DFT results

UAl3 in Pm-3m, Sn substituting for Al, 1 in 24
functional: LDA
remark: not the ground state
average DOS within approximately ±0.4 eV of the Fermi level: 1.621 states/eV per atom
spin polarization P close to the Fermi level: 36.95 %
largest on-site spin moment: 1.550 Bohr magnetons

AgPd2Sc in P4/mmm, #123
functional: optPBE-vdW
remark: doubtful: the average over energy may be far from the value at the Fermi level itself, and can even change the other way
average DOS within approximately ±0.4 eV of the Fermi level: 0.677 states/eV per atom